First-principles data

PET-OMAD-S (machine-learned potential) run on RhAl₅Sc₂ (space group I4/mmm, tetragonal) finished: compression modulus = 103 GPa
DFT-PBEsol run on BaGaSnH (space group P3m1) finished: compression modulus = 42 GPa
PET-OMAD-S (machine-learned potential) run on ordered AlAs₀.₇₅P₀.₂₅ (space group P4̄3m, cubic) finished: compression modulus = 71 GPa
PET-OMAD-S (machine-learned potential) run on rock-salt SnTe, at p = 1.5 GPa finished: compression modulus = 50 GPa; vs experiment: SnTe (rock-salt, Fm-3m) at ambient pressure: bulk modulus 42 GPa